Simulation summary

A Sb-on-Al substitution (SbAl) in alpha-Al2O3 in No. 167 (charge -1, spin 1/2, about C3 symmetry, nucleus: Al with 6 O at 1.85 to 2.00 Å, 4.63 Å from the atom with the most spin, mean of 3 alike) was studied in DFT-HSE06 (remark: the isotropic part lacks core polarization), where its ²⁷Al principal hyperfine constant Aii (smallest in magnitude) equals 4.86 MHz, its ²⁷Al principal hyperfine constant Aii (middle in magnitude) equals 5.02 MHz and its ²⁷Al principal hyperfine constant Aii (largest in magnitude) equals 6.55 MHz.